First-principles data

Fe2P-type BaCl₂ was studied in DD-RSH-CAM with spin-orbit coupling, where its calculated excess of the least direct gap over the band gap by DD-RSH-CAM equals 0.00 eV.
Within DD-RSH-CAM with spin-orbit coupling, YAl(BO₃)₂ (space group #176) is found to have a calculated excess of the least direct gap over the band gap by DD-RSH-CAM of 0.05 eV.
K₂O (space group #141) was studied in DD-RSH-CAM, where its calculated excess of the least direct gap over the band gap by DD-RSH-CAM equals 0.00 eV.
Mg3MoN4 (space group C2) was studied in DD-RSH-CAM with spin-orbit coupling, where its calculated excess of the least direct gap over the band gap by DD-RSH-CAM equals 0.23 eV.